DFT results

In6PAs5 [#156] was studied in MACE-MPA-0 (machine-learned potential) (remark: without LO-TO splitting), where its ω_max(Γ) equals 302 cm⁻¹.